Within r2SCAN+U, Mg3Mo2O6 in C2/m is found to have a largest atomic magnetic moment of 1.71 Bohr magnetons, a saturation magnetisation μ_0M_s of 0.00 T and a FM stabilisation energy against the most favourable competing order of -286 meV per magnetic atom.
A (114)-oriented surface of MgCdZn2O4 in I-42m was studied in DFT (r2SCAN), where its E_surf equals 1.39 J m⁻².